DFT results

Formula	Space group	System	Theory	Mean outward shift of the defect site's first shell of neighbours [Å]	Largest shift of a host atom [Å]
MoNbSSe3	P3m1, No. 156	neutral antisite molybdenum on the niobium sublattice, 24 atoms per supercell	rev-vdW-DF2	-0.037	0.062